DFT-LDA gives tetragonal K3InBr4(1 0 0) in I4/mmm (9.8-Å-thick slab) a calculated minimum vertical band gap of 2.805 eV.